[rev-vdW-DF2] low-cristobalite SiO₂(101) (single-silanol coverage: 4.9 nm⁻²), band of the torsion of OH bonded to Si (one mode per cell) at the reacting site after the step Hf-O-H* + ZrCl4 → Hf-O-ZrCl3* + HCl (earlier: HfCl4 binds at O-H and loses Cl as HCl, then H2O replaces the grafted group's Cl with OH, releasing HCl (three times)), 1.6 nm² supercell (remark: such values missed their lab check in r2SCAN+rVV10; the product may have lower forms; less sure, as it couples to atoms that were held): harmonic wavenumber = 507 cm-1
[PBEsol at r2SCAN's lattice] c-elemental silicon, Ge–N defect pair (Ge_Si–Nᵢ), charge -1, C1 symmetry, local vibrational mode: the 2nd highest of 2: harmonic wavenumber (64-site cell, one k-point) = 667 cm-1